Within r2SCAN, Co solute at the Σ7(321)[1̄11] STGB of fcc Rh (Rh-site substitution, d = 1.4 Å from the GB plane, GB area per solute 0.81 nm²) (remark: this method missed its lab check) is found to have a solute segregation energy, referenced to a substitutional site in bulk Rh (negative values favour segregation) of 0.03 eV.